Rb₂K₃NaF₆ (C2) by PET-MAD-S 1.6 (machine-learned potential) → average volume per atom 19.8 Å³/atom
HfTi₂N₂ (Immm), at 5 GPa by HSE06 (remark: without LO-TO splitting) → ω_max(Γ) 652 1/cm
Ni3PtAl4 (Pmmm) by r²SCAN → formation energy from the elements -0.74 eV/atom
CsKLiInCl₆ (P3m1) by PBEsol (remark: doubtful: two programs disagree under PBEsol) → Γ-point frequency of the computational cell's topmost phonon branch 339.3 1/cm